Calculated properties

r²SCAN predicts that cubic V4GaS8(001) surface (d_slab = 9.6 Å) (remark: doubtful: it includes the strain energy of another functional's geometry) has a surface energy of 0.37 J m-2.

PET-OMat-S (machine-learned potential) predicts that Zr substituting for Hf in HfNbC2 (Pmmm) (under +0.8% of biaxial strain in the (100) plane ({110} on the underlying cubic axes), 1 in 8) has an energy of substitution of 0.18 eV.

GGA-PBE gives NbVAsP(100) surface (No. 44) (d_slab = 10.0 Å) a surface energy of 2.30 J m-2.

rev-vdW-DF2 predicts that neutral F in an interstitial position (F_{i}) in WMoO6 (No. 38) (32-atom host supercell) has a displacement d_max of the most displaced host atom of 0.285 angstrom.

rev-vdW-DF2 predicts that As substituting for Se in PbSnSSe (P3m1) (1 in 9) has an energy of substitution of 1.08 eV.

r²SCAN predicts that SnGeO4(001) surface (No. 13) (d_slab = 7.6 Å) has a computed energy band gap of 1.24 eV.

GGA-PBEsol gives the (10-11) surface of GeSb2Te4 (R-3m) (3.7 Å film) an average nearest-neighbor distance ⟨dNN⟩ of 2.878 angstrom, a film thickness measured between the outermost atomic centers of 3.965 angstrom and a shortest interatomic distance d_min of 2.831 angstrom.

GLLB-SC gives WMoTe4 (No. 8) (remark: doubtful) a CBM effective mass of 0.46 mₑ.

r²SCAN gives the (10-10) surface of wurtzite InN (P63mc) (6.2 Å film) an E_vac − E_CBM of 4.48 eV. Experiment gives InN (P63mc) an electron affinity of 5.8 eV (approximate).

GGA-PBEsol gives Cu replacing Zn (Cu_{Zn}) in zinc tungsten oxide (No. 13) (1 out of 4) a M_tot per cell of 1 μ_B and a max. atomic spin moment ms of 0.611 μ_B.

GGA-PBE gives the (100) surface of ZrO2 (P42/nmc) (5.4 Å film) an E_vac − E_CBM of 2.17 eV. In experiments on ZrO2 (phase not stated), the electron affinity is 2.07 eV.

HSE gives a film, in (11-20) orientation, of ScAlN2 (parent-cubic {110} orientation, with a thickness of about 9 Å) an IP of 4.42 eV.

GGA-PBEsol predicts that a neutral In-on-P antisite (next to 3 Al and 1 In) in In3AlP2Sb2 (R3m) (32-atom cell, from the pure elements) (remark: doubtful) has a ΔEf of 1.78 eV.

DFT-LDA gives eta-MgZn2(10-10) surface (d_slab = 4.5 Å) (remark: doubtful: it includes the strain energy of another functional's geometry) a surface energy of 1.35 J m-2.

rev-vdW-DF2 predicts that the (001) surface of AuSn2 (I4/mmm) (12.9 Å film) has a surface energy of 0.36 J m-2.

GGA-PBEsol gives a neutral Mo-on-Zr antisite (Mo_{Zr}) (site 1 of 2) in HfZr2MoB8 (No. 47) (24-atom host supercell) a mean outward displacement of first-shell atoms from the defect site of -0.028 angstrom and a displacement d_max of the most displaced host atom of 0.070 angstrom.

GGA-PBEsol predicts that neutral Li in an interstitial position (Li_{i}) in Cu2InAlO4 (No. 166) (32-atom host supercell) has a displacement d_max of the most displaced host atom of 0.294 angstrom.

GGA-PBEsol gives La4Pt4BiSb3 (No. 215) a formation energy of -1.11 eV atom⁻¹.

PBE+D3(BJ) gives an ultrathin sheet of SbInSeTe2 (No. 160) (1L) (remark: doubtful) an IP of 4.78 eV.

GGA-PBE gives Zr3VN4 (Cmmm) a DOS within ~0.4 eV of EF of 0.395 states/eV per atom, a spin polarization ratio near the Fermi energy of 9.83 % and a max. atomic spin moment ms of 1.261 μ_B.

GGA-PBE predicts that Sc2AlN3(001) surface (No. 71) (d_slab = 4.6 Å) has a work function of 3.16 eV.

HSE predicts that γ-phosphorus(V) nitride has a computed direct band gap of 4.853 eV.

GGA-PBEsol predicts that In substituting for Ag (next to 9 Ag and 3 Al) in Ag4Al (R-3m) (3.57% In) has a DOS within ~0.4 eV of EF of 0.290 states/eV per atom.

AM05 predicts that alpha-gallium sesquioxide has a computed maximum gap around the Fermi energy of 2.865 eV and a computed energy separation between the highest filled and lowest empty states of 2.865 eV. As measured, Ga2O3 (R-3c) has a band gap of 5.1 eV (α, corundum).

PET-OMat-S (machine-learned potential) gives Heusler-type trimanganese silicide(110) surface (d_slab = 8.0 Å) a surface energy of 2.29 J m-2.

SevenNet-l3i5 (machine-learned potential) predicts that SnSiO4(110) surface (No. 20) (d_slab = 15.3 Å) has a surface energy of 0.44 J m-2.

DFT-LDA gives thallium indium sulfide-II(11-20) surface (d_slab = 5.8 Å) (remark: doubtful: it includes the strain energy of another functional's geometry) a surface energy of 0.60 J m-2.

r²SCAN predicts that a neutral Ni-site vacancy (V_{Ni}) in NiCu2Al3 (No. 10) (24-atom host supercell) has a DOS within ~0.4 eV of EF of 0.197 states/eV per atom.

GGA-PBEsol gives a film, in (11-20) orientation, of ZnSiPAs (roughly 8 angstroms thick, using the ordered phase's crystallographic axes, outermost arsenic atoms replaced by antimony) an IP of 4.68 eV.

rev-vdW-DF2 predicts that a sheet of HfTiS2Se2 (Pm) (2 layers) has a work function of 5.55 eV.

PET-MAD-S 1.6 (machine-learned potential) gives Ta3NbC4(010) surface (No. 12) (d_slab = 7.9 Å) a surface energy of 3.56 J m-2.

GGA-PBE gives a neutral Hf-on-In antisite in Hf2InC MAX phase (P63/mmc) (32-atom cell) a DOS within ~0.4 eV of EF of 0.408 states/eV per atom.